DFT results

Na3LiH4 (Pm-3m) was studied in DFT-LDA (remark: doubtful: the cell and its end members may not have kept one structure), where its mixing enthalpy with respect to Fm-3m LiH and Fm-3m NaH equals 42.68 meV per atom.